First-principles data

1. NH2/NH-terminated β-Si3N4(0001) (6.0 NH2 nm⁻², 6.0 NH nm⁻²), band of the N-H stretch of hydrogen-bonded NH bonded to two Si (one mode per cell) at the reacting site after the step N-H* + SiPh(OMe)3 → N-SiPh(OMe)2* + MeOH, 1.5 nm² cell: rev-vdW-DF2 (remark: the product may have lower forms) mean length of the bonds involved in the stretch 1.041 Å
2. rutile TiO2, Os_Ti center, charge +1, spin 3/2, about D2h symmetry, nucleus: Ti with 6 O at 1.89 to 2.01 Å, 3.02 Å from the atom with the most spin, mean of 2 alike: r²SCAN on HSE06 geometries N↑ − N↓ in the atom's Voronoi cell 0.012 electrons
3. As substituting for Si at the coincidence interface of tetragonal MoSi2(110) with N-terminated wurtzite AlN(000-1), one solute atom per 0.71 nm², matched at 4:9 surface cells, rotated by 0.1°, AlN strained by -2.8% and -3.1%: RPBE (remark: the same calculation in r2SCAN missed its lab check; an idealized interface, with no sites tried inside the AlN; the conductor would break within itself first; the fracture surfaces are metastable) Rice-Wang strengthening energy per solute atom (positive = strengthening, negative = embrittling), solute remaining on the MoSi2 surface -1.22 eV
4. additional cobalt atom in the amorphous Al3O3N matrix, charge +3, Fermi level at mid-gap, mean over cells' lowest sites: DD-PBE0 on r²SCAN geometries (remark: not checked against measurements; a learned potential made the glass) solution energy with a gas-phase Co atom as reference -0.71 eV